DFT results

the reaction Nb(CH3)* → Nb* + CH3* on Si-terminated NbSi2(10-12) | rev-vdW-DF2 (remark: the saddle has no imaginary mode on a rigid slab; an earlier saddle may be higher; the saddle is mainly another motion than the bond's breaking) | Nb-C distance in the transition state (breaking bond) 3.86 Å | net Bader charge on the adsorbate in the transition state 0.05 e | zero-point correction to the forward barrier 0.06 eV